DFT results

Crystal, Space group, System, Method, γ_surf [J/m2]
BeZn2S3(0 1 0) surface, "Imm2, No. 44", 21.9 Å thick layer, DFT-r2SCAN, 0.60